According to r2SCAN+rVV10, the reaction Ni(acnac)* + Cl* + Hacnac(g) → Ni(acnac)2* + HCl(g) (acnac = 4-iminopent-2-en-2-olate) at a top Ni atom (originally bonded to 5 Cl) on NiCl2(10-14) (1.44 nm² cell) (remark: not checked against measurements) has a reaction energy of ligand uptake of 0.12 eV. According to r2SCAN+rVV10, the reaction Zr(NMe2)* + F* + Ga(NMe2)3(g) → Zr(NMe2)2* + GaF(NMe2)2(g) at a top Zr atom (originally bonded to 6 F) on β-ZrF4(-111) (1.80 nm² cell) (remark: not checked against measurements; a state may be metastable) has a reaction energy of ligand uptake of 0.54 eV. At the r2SCAN+rVV10 level, the reaction Mg* + N2H4(g) → Mg(N2H4)* at a top Mg atom (originally bonded to 5 F) on MgF2 (110) (1.58 nm² supercell) (remark: not checked against measurements) shows a reaction energy of ligand uptake of -2.14 eV. According to ωB97M-V//r2SCAN+rVV10, the reaction Ga* + F* + C2H6(g) → Ga(C2H5)* + HF(g) at a top Ga atom (originally bonded to 6 F) on six-coordinated surface site of GaF3(01-12) (2.01 nm² supercell) (remark: not checked against measurements; a state may be metastable) has a reaction energy of ligand uptake of 0.70 eV. According to r2SCAN+rVV10, the reaction Hf(CH3CN)* + CH3CN(g) → Hf(CH3CN)2* at a top Hf atom (originally bonded to 6 F; already out on the surface, 6.3 Å from its lattice site) on fluorinated monoclinic HfO2(-111), with 18.3 F per nm² (in a rebuilt form of the surface, 1.31 nm² cell) (remark: not checked against measurements; the surface has many rebuilt forms, and lower ones may exist; the surface is metastable, as it has a lower form) has a reaction energy of ligand uptake of -1.62 eV. At the rev-vdW-DF2//r2SCAN+rVV10 level, the reaction Zn* + PEt3(g) → Zn(PEt3)* at a top Zn atom (originally bonded to 5 F) on ZnF2(110) (1.65 nm² cell) (remark: not checked against measurements) shows a reaction energy of ligand uptake of -1.93 eV.